{"compound": "cubic perovskite BaNbO₃", "method": "MACE-MPA-0 (machine-learned potential)", "energy of formation [eV/atom]": -2.91}